Computed values

At the r²SCAN level, Y<sub>6</sub>NiPt (Pmc2<sub>1</sub>, orthorhombic) shows a spontaneous magnetization of 0.072 T and an electron spin polarisation at ε<sub>F</sub> of 12 %.
At the r²SCAN level, Y<sub>12</sub>Mn<sub>5</sub>C<sub>15</sub> (P-62m, hexagonal) shows a spontaneous magnetization of 0.059 T and an electron spin polarisation at ε<sub>F</sub> of -31 %.
According to r²SCAN, YVMnSi<sub>2</sub> (I-4m2, tetragonal) has a spontaneous magnetization of 0.11 T and an electron spin polarisation at ε<sub>F</sub> of -38 %.
According to r²SCAN+rVV10, CaPuI<sub>6</sub> (R-3, rhombohedral) has a spontaneous magnetization of 0.14 T.